MnTiGeO5 [P-1] | r2SCAN+U | min. optical phonon freq. (Γ point) 77 cm⁻¹
Na₂S₃ [Cmc2₁] | r2SCAN+rVV10 | average volume per atom 20.8 Å³ per atom
Tc₂IrN [P6̄m2], (0001) slab | DFT (r2SCAN) | surface energy σ 1.64 J/m2
In₄BiTe₂ [I4₁/amd] | r2SCAN+rVV10 | photon-energy span of the hyperbolic band 0.00 eV | CIELAB chroma C*_ab 4 | CIELAB L* 80 | CIE a* -2 | color coordinate b* 3 | lowest principal plasma energy 3.46 eV
ScAl₅N₅ [P3m1] | r2SCAN, for the best-conducting or the mean polarisation (remark: above a zero of ε1 at 1.20 eV that is too damped to count) | lowest plasmon energy (best-conducting or mean polarization) 20.87 eV
ZrTiTa₄O₈N₄ [P1̄], (1̄21) slab | DFT (r2SCAN) | surface energy σ 1.39 J/m2
C40 NbSi₂, (0001) slab | DFT (PBEsol) | surface energy σ 2.51 J/m2
Sn(NH₃)IF [P1] | rev-vdW-DF2 | average volume per atom 17.4 Å³ per atom
Rh₂B [Pnnm] | DFT (r2SCAN) | bulk modulus K 254 GPa
Zr4Pd5Sb5 [I-4] | DFT (r2SCAN) | bulk modulus K 113 GPa
CuZn10Mn13Te24 [C222] | r2SCAN+rVV10 | net magnetization 0.29 Bohr magnetons per atom
GaAl₄N₅ [P3m1], temperature: 300, grain: 20 | DFT (r2SCAN) | c-axis lattice thermal conductivity at 300 K from the Boltzmann transport equation with r2SCAN 59.58 W/mK